Within PET-MAD-S 1.6 (machine-learned potential), Cd2HgS2Se (I-4m2) is found to have a ΔHf of -0.6 eV/atom.